Calculated properties

Crystal	System	Functional	Mean distance from O to 3 W neighbours (for the defect's O) [Å]
2H-WSe₂	complex formed by an O-on-Se substitution and a Se vacancy, 2H, exp. lattice, Q = -1, Cs symmetry, only slightly lower than C3v	RPBE	2.069